Simulation summary

We ran PBE+D3(BJ) on SnPtS4 (space group No. 10) (-2.25% biaxial (001) strain at constant perpendicular cell length) and found that its average distance from each atom to its closest neighbor is 2.418 Å, its shortest Sn nearest-neighbour distance is 2.543 Å and its longest Sn–X distance (X = first-shell neighbor) is 2.558 Å.
We ran GGA-PBE on In2ScAlN4 (space group No. 8) (lattice parameters set to In2GaAlN4 values) and found that its average distance from each atom to its closest neighbor is 1.992 Å and its average Sc-site bond length (4 nearest neighbors) is 2.083 Å.
When LaYAl2O6 (space group No. 121) (+2.4% axial strain along [110] at fixed cross-section) is calculated with GGA-PBEsol, the average distance from each atom to its closest neighbor is 2.005 Å, the shortest Y nearest-neighbour distance is 2.334 Å and the longest Y–X distance (X = first-shell neighbor) is 2.663 Å.
We ran GGA-PBEsol on SnSiO4 (space group No. 65) (+2% biaxial (001) strain at constant perpendicular cell length) and found that its average distance from each atom to its closest neighbor is 1.865 Å, its shortest Si nearest-neighbour distance is 1.802 Å and its longest Si–X distance (X = first-shell neighbor) is 1.874 Å.